Simulation summary

With r²SCAN+SOC, we obtain for AuCu3-type YIn3 (space group Pm-3m) (remark: not checked against measurements) a product ρλ of resistivity and mean free path (constant mean free path) of 11.4 ×10⁻¹⁶ Ω m².
Calculations on adsorbed C2 on Si-terminated CoSi₂(111) carrying 8.1 pre-adsorbed O per nm² (slab cell with a surface area of 1.12 nm²) with r²SCAN+rVV10//rev-vdW-DF2 (remark: the same calculation in rev-vdW-DF2 missed its lab check on clean surfaces; the surface itself rearranges; the layer rearranges into a lower form than its reference; an adsorbed state may be short-lived; the layer has a lower arrangement that the search missed; the search may have missed a lower arrangement of the layer; may include a further rebuilding of the surface) yield a formation energy (against CH4(g) and H2(g)) of 4.03 eV and a change in adsorption energy from the clean surface (positive if weaker) of -0.36 eV.